Simulation summary

We ran GGA-PBE on cubic lanthanum magnesium tin oxide La2MgSnO6 [Fm-3m] (pressure: 10 GPa) and found that its lattice parameter a is 7.886 Å, its crystallographic density Dx is 7.000 g/cm3, its average nearest-neighbor distance is 2.119 Å and its average distance from the Mg site to its 6 nearest neighbors is 1.945 Å.
We ran GGA-PBEsol on trigonal ordered Ba0.5Ca0.5Sb2O6 [P-31m] ((0001)-plane biaxial strain: -0.8%) and found that its lattice parameter a is 5.262 Å, its lattice parameter c is 10.90 Å, its crystallographic density Dx is 5.442 g/cm3, its average nearest-neighbor distance is 2.060 Å, its shortest Sb–X distance (X in the first shell) is 1.995 Å and its d_max from Sb to its first coordination shell is 2.008 Å.